Calculated properties

We ran ωB97M-V//PBE0-D3(BJ) on the gas-phase reaction Si(NEt2)4 + H2O → Si(NEt2)3(OH) + HNEt2 (remark: not checked against measurements; the barrier from the reactants' complex may be much higher) and found that its enthalpy of activation, ΔH‡, at T = 298 K for a single step, with separated reactants as the zero of enthalpy is 115.2 kJ mol⁻¹, its GTS − ΣG(separated reactants) at 298 K and 1 bar, one step is 165 kJ mol⁻¹, its GTS − ΣG(separated reactants) at 500 K and 1 bar, one step is 198 kJ mol⁻¹ and its GTS − ΣG(separated reactants) at 700 K and 1 bar, one step is 232 kJ mol⁻¹.

We ran DFT-r2SCAN on a freestanding 1.29 nm thick membrane with (100) surface orientation, made of NiAl (nickel monoaluminide) (Pm-3m, #221) (9-atomic-layer slab, Al termination on both surfaces, ordered N overlayer adsorbed on the upper one at a coverage of 6.1 atoms/nm²) and found that its adsorption height of N relative to the highest film atom is 0.51 Å, its minimum distance between adsorbed N and its nearest Al neighbor is 2.09 Å and its minimum distance between adsorbed N and its nearest Ni neighbor is 2.11 Å.

We ran r2SCAN+rVV10 on the reaction [C3H6Cl2Si]H* + RuO4 → [C3H6Cl2Si]ORuO2(OH)* at a full inhibitor layer of trichloro(propyl)silane (bound by Si(nPr)Cl3 → SiC3H7Cl2* + Cl*; 2.0 per nm²) on clean copper (111) surface (A = 1.48 nm² per cell) (remark: an unconfirmed saddle) and found that its atoms-in-molecules (AIM) charge of the reacting C atom at the transition state is -0.86 e and its atoms-in-molecules (AIM) charge of the reacting H atom at the transition state is 0.48 e.

When an O atom (neighbours Ga at 1.89 Å (which has 4 O), In at 2.25 Å (5 O), In at 2.29 Å (5 O), In at 2.36 Å (5 O); 2.66 Å from the defect) at an O vacancy (charge +2; the missing O was bonded to 1 In, 1 Ga and 1 Zn; nearest metals In at 2.2 Å, Zn at 2.7 Å, Ga at 2.8 Å, Zn at 3.0 Å and Zn at 3.2 Å) in InGaZnO4 in a low-density amorphous state at 5.24 g/cm³ is calculated with DFT-r2SCAN (remark: not checked against measurements; a learned potential made the glass; without the cell's charged background, about 0.2 eV higher per unit of positive charge; with the core hole its sign may differ), the initial-state O 1s core-level binding energy shift relative to the O average in the defect-free film is 0.59 eV and the initial-state oxygen 1s core-electron binding energy minus that of the same atom without the defect is 0.58 eV.

We ran rev-vdW-DF2 on cyclo[BBB] adsorbed on Mo(321) (remark: this method missed its lab check) and found that its formation energy ΔEf with respect to gaseous BH3 and H2 is -4.54 eV.

We ran dielectric-dependent range-separated hybrid r2SCAN on Mo substituting for an inner N atom in freestanding single-layer MoSi2N4 and found that its most stable charge state for EF at midgap is 0.00 e, its stable charge state, max. is 1 e and its minimum stable charge state is -1 e.

When the cleavage by aqueous H3PO4 of the Zr–N bond in a Zr(OH)3-NH2 cluster modeling the oxidized surface of zirconium nitride (3 further explicit waters, etchant at 1 mol/L, a second alternative to the lowest path found, a path on which the metal first binds the new group) is calculated with ωB97M-V/SMD//B3LYP-D4 (remark: this method missed its lab check; rough, as a constrained structure stands in for a saddle; the metal has fewer neighbors than in many solids, so may react far more easily than its film; the metal may hold too few waters; ωB97M-V's barriers on metals are below measured ones), the free energy of activation ΔG_act (25 °C, max. rise from reactants or any prior minimum) is 72.1 kJ mol⁻¹.

We ran ωB97M-V//r2SCAN+rVV10 on Si(nPr)Cl3 adsorbed on amorphous SiO2 with 4.1 F per nm² (not dissociated, surface concentration 0.69E14 cm-2) (remark: not checked against measurements; one small patch, and a learned potential made the glass; the surface is metastable, as it has a lower form) and found that its energy of adsorption, negative when adsorption is favorable is -0.68 eV.

When CN adsorbed on Ir(211) (in-plane cell area 1.09 nm²) is calculated with optB88-vdW//rev-vdW-DF2 (remark: the surface itself rearranges), the adlayer energy of formation normalized per adsorbate, 14.6 adsorbates per nm², reference gases CH4, NH3 and H2 is 2.95 eV.

When the removal of one surface atom as SiCl2(g) on Si(100)-p(2×2) + 5.1 Cl/nm², adsorbed on the bare buckled-dimer surface (surface area of 1.18 nm² per cell) is calculated with HSE06//r2SCAN+rVV10 (remark: not checked against measurements; an upper bound), the lowest removal energy found among the sites, with any ligands supplied by the surface is 5.10 eV.

When hydrolytic cleavage of the Ge–O bond in a Ge(OH)2F-OSiH3 cluster representing the oxide of SiGe in water (associative pathway in pure water, 3 extra explicit H2O) is calculated with ωB97M-V/C-PCM//B3LYP-D4 (remark: this method missed its lab check; the change with temperature is unreliable), the log10(k_Eyring/s⁻¹) per bond at 80 °C in pure water is 8.1 and the log10(k_Eyring/s⁻¹) per bond at 160 °C in pure water is 7.4.

When cleavage through a sheet of Ca on Al sites in the (111) plane of Al (Fm-3m) (3.63 Ca per nm² or 1 per 4 primitive cells of the plane, neutral cell, cut between atomic planes 2.30 Å apart) is calculated with PBEsol on rescaled r2SCAN geometries (remark: the same calculation in r2SCAN missed its lab check), the segregation energy per Ca atom from the bulk to the relaxed fracture surface (negative for an embrittler) is -0.92 eV and the relative change in relaxed work of separation with respect to the pure crystal is -27.0 %.

When the vacancy–Cl complex (VO–ClO) in monoclinic zirconia (charge -2, spin 1/2, on the O site with 4 Zr at a mean 2.21 Å and the O site with 3 Zr at a mean 2.09 Å, about C1 symmetry, nucleus: Zr with 7 O at 2.05 to 2.40 Å, 5.65 Å from the atom with the most spin) is calculated with DFT-HSE06, the Voronoi spin population of the atom is -0.017 electrons and the d-orbital spin population in the atom's PAW sphere is -0.014 electrons.

We ran DFT-PBEsol on adsorbed atomic N on the (0001) surface of Ru (P63/mmc) (unreconstructed, with the B step (close-packed, with a triangular microfacet), on the vicinal (01-19) surface with terraces 10.5 Å wide on average, between A and B steps in turn, one N per 8.1 Å of step, with N at the step, in an fcc hollow, bonded to 2 Ru of the step's edge and 1 Ru of the terrace) (remark: not checked against measurements; on a coarse k-mesh; may be a saddle) and found that its relative energy ΔE with respect to the preferred site at the step is 0.31 eV.

When the reaction O-H* + Hf(NMe2)4 → O-Hf(NMe2)3* + HNMe2 (Hf(NMe2)4 = tetrakis(dimethylamido)hafnium) at a full inhibitor layer of 3-hexyne (bound by hexyne + H* → C6H11*; 2.5 per nm²) on amorphous HfO2 with 6.7 OH per nm² (1.19 nm² cell, gas at 10 Pa) is calculated with transition-state theory on optB88-vdW//r2SCAN+rVV10 (remark: not checked against measurements; a surface atom is drawn up, over an unknown barrier; an unconfirmed saddle; one patch of a glass that a learned potential made; the top may be a constrained point on the way into the layer; with estimated vibrations), the log10 of net reaction events per site per second at 150 °C, disregarding competing reactions is -11.9, the log10 of net reaction events per site per second at 250 °C, disregarding competing reactions is -10.6 and the log10 of net reaction events per site per second at 350 °C, disregarding competing reactions is -9.8.

When HF on β-Si3N4(10-10) with surface coverages of 4.5 NH2/nm² and 4.5 NH/nm² (not dissociated, surface concentration 0.76E14 cm-2) is calculated with r2SCAN+rVV10 (remark: not checked against measurements), the energy of adsorption, negative when adsorption is favorable is -0.87 eV.

We ran transition-state theory on rev-vdW-DF2//r2SCAN+rVV10 (no better than guessing on published processes) on the initial uptake of tetrakis(tert-butoxo)hafnium after the inhibitor (dimethylamino)trimethylsilane (100 Pa; a full layer wherever it stays) on clean Cu(111) compared with amorphous HfO2 with an OH density of 6.7 nm⁻² (at 10 Pa precursor) (remark: this method missed its lab check on sticking probabilities; first steps on ideal surfaces, not a film's selectivity; one patch of a glass that a learned potential made; this approach missed its lab check on selectivity; uptake on HfO2 is rough) and found that its lg of the substrate-to-substrate uptake rate ratio, Cu(111) divided by HfO2, T = 150 °C is 15.0.

We ran r2SCAN+rVV10 on a free-standing (001) film of 6 cation layers cut from polar orthorhombic (Pca21) Hf0.5Zr0.5O2 (polar axis c, Hf and Zr in alternate planes, at +1.5% biaxial strain, bare, faces named by its polarization as cut) (remark: not checked against measurements; the film left that phase as it relaxed, and what it became depends on the search) and found that its effective coordination number (ECoN) of cation layer 1 from the positive polar face is 5.2, its effective coordination number (ECoN) of cation layer 2 from the positive polar face is 6.7, its effective coordination number (ECoN) of cation layer 3 from the positive polar face is 6.7, its effective coordination number (ECoN) of cation layer 4 from the positive polar face is 6.7, its effective coordination number (ECoN) of cation layer 5 from the positive polar face is 6.7 and its effective coordination number (ECoN) of cation layer 6 from the positive polar face is 5.2.

When an AbbA BccB-stacked parallel InSe bilayer (ε_biaxial = +4%, registry given bottom first, anions in caps) is calculated with HSE06-D3(BJ) on r2SCAN+rVV10 geometries (remark: not checked against measurements), the electrostatic potential difference (vacuum above minus vacuum below) is 31.2 mV.

We ran r2SCAN-D4//ωB97X-D3(BJ) on the gas-phase ion-pair formation e⁻ + Y(SMe)3 → Y(SMe)2⁺ + SMe⁻ + e⁻ (remark: not checked against measurements) and found that its thermochemical threshold at 0 K is 7.77 eV.

We ran ωB97M-V//ωB97X-D3(BJ) on the gas-phase dissociation BF3(OMe2)⁺ (in loosely held pieces) → BF3 + Me2O⁺ (remark: not checked against measurements) and found that its dissociation energy D_0 is 0.15 eV.

When the gas-phase dissociative electron attachment e⁻ + CH2OMe → OCH3 + CH2⁻ (parent molecule: methoxymethyl radical) is calculated with CCSD(T)//ωB97X-D3(BJ) (remark: not checked against measurements), the thermochemical threshold at 0 K is 3.51 eV.

When NH3 adsorbed on graphite(0001) (not dissociated, surface concentration 0.77E14 cm-2) is calculated with RPBE-D3//r2SCAN+rVV10, the energy of adsorption, negative when adsorption is favorable is -0.15 eV.

When the reaction O-H* + Ru(chd)(CO)3 → O-Ru(CO)3(chd·H)* (Ru(chd)(CO)3 = tricarbonyl(1,3-cyclohexadiene)ruthenium) on amorphous MoO3 with 4.1 OH/nm² (model of the native oxide on Mo) (A = 1.46 nm² per cell) is calculated with rev-vdW-DF2//r2SCAN+rVV10 (remark: r2SCAN+rVV10 missed its lab check on barriers; one patch of a glass that a learned potential made), the saddle-point energy relative to the isolated reactants is 0.09 eV.